Calculations on C on N's site next to Zn on Al's site in wurtzite AlN in P63mc (charge -1, spin 1/2, about C3v symmetry, nucleus: Al with 3 N at 1.89 to 1.92 Å and 1 C at 1.91 Å, 1.91 Å from the atom with the most spin, mean of 3 alike) with r2SCAN on HSE06 geometries (remark: the isotropic part lacks core polarization) yield an isotropic component of the aluminum-27 hyperfine interaction of -27.1 MHz and an axial part b of the aluminum-27 hyperfine interaction (A∥ = A_iso + 2b) of 1.59 MHz.
With DD-PBE0 on HSE06 geometries, we obtain for an interstitial ruthenium atom (Ru(i)) in α-Al2O3 in R-3c (charge +3, spin 1/2, about C1 symmetry, nucleus: Al with 6 O at 1.80 to 2.12 Å, 3.49 Å from the atom with the most spin) (remark: the isotropic part lacks core polarization) an isotropic component of the aluminum-27 hyperfine interaction of 6.78 MHz and an axial part b of the aluminum-27 hyperfine interaction (A∥ = A_iso + 2b) of 0.98 MHz.